Crystal & Symmetry & System & Method & Result \\
\hline
Pd2AgSb & Fm-3m & 121Sb Mössbauer spectrum & r²SCAN & δ$_{IS}$ (Sb, rel. to InSb) 0.06 mm/s; quadrupole coupling eQV_zz at the Sb site 0.00 mm/s \\
Sn6SbTe3S2 & C2/m & 121Sb Mössbauer spectrum & r2SCAN+rVV10 & δ$_{IS}$ (Sb, rel. to InSb) -0.60 mm/s; quadrupole coupling eQV_zz at the Sb site 3.27 mm/s; V$_{zz}$(Sb) -7.47 ×10²¹ V/m²; EFG asymmetry parameter η at the Sb site 0.67 \\
Y$_6$RhSb$_2$ & P-62m & 121Sb Mössbauer resonance & r2SCAN+rVV10 & δ$_{IS}$ (Sb, rel. to InSb) 1.75 mm/s; quadrupole coupling eQV_zz at the Sb site 1.24 mm/s; V$_{zz}$(Sb) -2.83 ×10²¹ V/m²; EFG asymmetry parameter η at the Sb site 0.00 \\
Y$_5$Ga$_2$Sb$_2$ & Cmce & 121Sb Mössbauer resonance & r2SCAN+rVV10 & δ$_{IS}$ (Sb, rel. to InSb) 1.52 mm/s; quadrupole coupling eQV_zz at the Sb site -0.83 mm/s; V$_{zz}$(Sb) 1.90 ×10²¹ V/m²; EFG asymmetry parameter η at the Sb site 0.72 \\